Simulation summary

We ran RPBE//rev-vdW-DF2 on the dissociation of adsorbed SiHCl3 into adsorbed SiHCl2 and Cl on O-covered, Si-terminated tetragonal WSi2(112) (12.9 O nm⁻²) (lateral cell area: 1.24 nm²) (remark: the surface itself rearranges; may include a further rebuilding of the surface; the barrier may be too low, as DFT didn't follow the whole path; the reactant is unbound in this method, so this means little) and found that its barrier height from the adsorbed reactant to the transition state is 1.67 eV.